Computed values

clean (001)-oriented monoclinic HfO₂ surface, N atom (in C10H30N5Ta; bonded to 2 C and Ta, and to Hf of the surface; N-C 1.48 Å, N-Ta 2.70 Å, N-surface Hf 2.25 Å) of reacted Ta(NMe2)5 (split into C8H24N4Ta (on Hf and O) and C2H6N (on Hf)), adsorbate coverage of 0.95 per nm² / PBEsol ΔSCF on r2SCAN+rVV10 geometries (remark: its lab check passed, but had no case like this; the surface is metastable, as it has a lower form; includes a rearrangement of the slab; other products may be lower) / binding energy E_b of the nitrogen 1s level with respect to the vacuum level of the surface without adsorbates (calibrated to one measured line) 403.10 eV